DFT results

At the PBE+D3(BJ) level, Mo3ReS8 (space group Pmm2) (+1.5% uniaxial strain along [100]) shows a lattice parameter along the a axis of 3.179 Å, a unit cell dimension b of 11.99 Å, a c-axis length of 5.431 Å, a D_calc of 5.857 g/cm^3, an avg. NN distance r_NN of 2.391 Å and a smallest first-neighbour distance of molybdenum of 2.396 Å.
At the PBE+D3(BJ) level, S2 V1 (space group No. 164) shows a mean atomic volume of 16 A^3/atom.
At the DFT-PBE level, ordered PdSi0.5Ge0.5 (space group No. 4) (-3% strain applied along the [010] axis) (remark: doubtful) shows a longest Pd–X distance (X = first-shell neighbor) of 3.267 Å.
At the DFT-PBE level, ordered SrHf0.5Ti0.5O3 (space group No. 87) shows a lowest ω_opt(Γ) (< 0 if imaginary) of -36.24 1/cm, an average high-frequency dielectric constant of 5.196, a zero-frequency electronic refractive index (directional average) of 2.279 and a birefringence Δn (n_e − n_o) of 0.015.
At the DFT (LDA) level, Pt1 S2 Se2 Zr1 (space group No. 10) shows a mean atomic volume of 21 A^3/atom.
According to GFN1-xTB (tight binding), Co1 Ni4 Si10 (space group No. 139) (-3% [100] uniaxial strain, lateral dimensions fixed) has a strain energy per atom of 7.113 meV per atom and a uniaxial stress (tension positive) of -5.274 GPa.
At the vdW-DF-cx level, NiCuZn2 (space group Pmmm) shows an electronic density of states near the Fermi level (within about 0.2 eV) of 0.384 states/eV per atom, an average band velocity magnitude at E_F of 6.844 10⁵ m/s, a VRH shear modulus G of 39.30 GPa, an E_VRH of 108.5 GPa, a polycrystalline Poisson's ratio ν (Hill average) of 0.380 and a longitudinal wave speed c_L in a polycrystal of 4.817 km s⁻¹.
According to DFT-PBE, stannite Cu2CdSiTe4 (remark: doubtful: it includes the strain energy of another functional's geometry) has a formation enthalpy of -0.2 eV/atom.